| formula | case | method | remark | change in entropy from reactants to products at 298 K and 1 bar [J/(mol K)] | zero-point energy correction to the reaction enthalpy [kJ mol⁻¹] |
|---|---|---|---|---|---|
| the gas-phase protolysis SiHCl3 + HCOOH → SiHCl2OCHO + HCl | - | ωB97X-D3(BJ) | - | -9.4 | -11.0 |
| gas-phase reaction between Ga(CH3)3 and SiF2 yielding the insertion product Ga(SiF2CH3)(CH3)2 | - | ωB97X-D3(BJ) | - | -139.6 | 9.1 |
| ligand redistribution WBr5(g) + Si2H6(g) → WHBr4(g) + SiH3SiH2Br(g) | - | ωB97X-D3(BJ) | - | 25.3 | 3.2 |
| gas-phase protolysis Pt(CH3)2(cod) + HI → Pt(CH3)(cod)I + CH4 | cod: 1,5-cyclooctadiene | ωB97X-D3(BJ) | - | -5.5 | 11.0 |
| gas-phase reaction CH3C(O)OH + cyclo[NHSiH2NHSiH2] → CH3C(O)OSiH2NHSiH2NH2 | second reactant: a molecular model of a silazane ring of two Si; surface modeled: silicon nitride | ωB97X-D3(BJ) | a structure keeps a stray imaginary mode | -147.7 | 5.9 |
| gas-phase oxidative addition MoCp(CO)(NO) + Si2H6 → Mo(SiH3)2Cp(CO)(NO) | - | ωB97X-D3(BJ) (ωB97X-V for some structures) | - | -182.6 | 10.6 |
| gas-phase ligand exchange Cu(iPr-amd) + AlH3 → CuH + AlH2(iPr-amd) | iPr-amd: N,N'-diisopropylacetamidinate | ωB97X-D3(BJ) | - | -11.4 | 3.9 |
| ligand redistribution BCl3(g) + Al(C2H5)3(g) → BCl2CH2CH3(g) + Al(C2H5)2Cl(g) | - | ωB97X-D3(BJ) | - | 12.2 | 5.1 |
| the gas-phase reaction HfCpCl3 + Si(OH)(OSiH3)3 → Hf(OSi(OSiH3)3)CpCl2 + HCl | second reactant: a molecular model of a lone silanol; surface modeled: silica | ωB97X-D3(BJ) | - | -62.7 | -9.4 |
| gas-phase reaction HfCpCl3 + B(OH)(OSiH3)2 → Hf(OB(OSiH3)2)CpCl2 + HCl | second reactant: a molecular model of boron's hydroxyl; surface modeled: silica | ωB97X-D3(BJ) | - | -33.6 | -12.8 |
| gas-phase abstraction Ti(N(CH3)2)4 + OH → Ti(CH3NCH2)(N(CH3)2)3 + H2O | - | ωB97X-D3(BJ) | - | 22.0 | -0.9 |
| the gas-phase addition MoO2I2 + HI → MoO(OH)I3 | - | ωB97X-D3(BJ) | - | -138.4 | 14.7 |
| VOCl3 + SiH4 → VO(SiH3)Cl2 + HCl (silylation, gas phase) | - | ωB97X-D3(BJ) | a species has a lower, rearranged form | 22.0 | -3.4 |
| ligand redistribution WOF4(g) + SiH2Cl2(g) → WOClF3(g) + SiH2ClF(g) | - | ωB97X-D3(BJ) | - | 16.2 | 0.5 |
| the gas-phase oxidative addition Rh(C2H4)2(acac) + H2O → RhH(C2H4)2(acac)(OH) | acac: acetylacetonate | ωB97X-D3(BJ) | - | -126.6 | 2.1 |
| gas-phase protolysis Ni(CH2CHCH2)Cp + CH3OH → Ni(CH2CHCH2)(CH3O) + CpH | - | ωB97X-D3(BJ) | - | 24.7 | -3.1 |
| BCl3 + SiH2Cl2 → BCl2SiHCl2 + HCl (silylation, gas phase) | - | ωB97X-D3(BJ) | - | 6.4 | -5.5 |
| gas-phase reaction NbF5 + HCOOH → Nb(HCOO)F4 + HF | - | ωB97X-D3(BJ) | - | -25.2 | -6.5 |
| gas-phase reaction WOF4 + HCOOH → WO(HCOO)F3 + HF | - | ωB97X-D3(BJ) | - | -24.3 | -6.4 |
| gas-phase abstraction Ir(MeCp)(chd) + NH2 → Ir(cyclo[CH2CHCHCHCHCH])(MeCp) + NH3 | chd: 1,3-cyclohexadiene | ωB97X-D3(BJ) | - | 7.1 | 1.9 |
| Ta(CH3)3Cl2 + Si2H6 → Ta(SiH3)(CH3)3Cl + SiH3Cl (silylation, gas phase) | - | ωB97X-D3(BJ) | - | 0.2 | 2.2 |
| the gas-phase silylation YCl3 + SiH4 → Y(SiH3)Cl2 + HCl | - | ωB97X-D3(BJ) | - | 30.6 | -6.3 |
| gas-phase oxidative addition Rh(acac)(cod) + HI → RhH(acac)(cod)I | acac: acetylacetonate, cod: 1,5-cyclooctadiene | ωB97X-D3(BJ) | - | -153.4 | 14.8 |
| gas-phase silylation Ru(C2H5)Cp(CO)2 + SiH4 → Ru(SiH3)Cp(CO)2 + C2H6 | - | ωB97X-D3(BJ) | - | 8.1 | 9.2 |